DFT results

Calculations on Ac2SeH4 (R-3m) with HSE06 yield a bulk modulus of 66 GPa.

With PET-OMat-S (machine-learned potential), we obtain for MoTiSn$_{2}$Se$_{8}$ (C2/m) a bulk modulus of 27 GPa.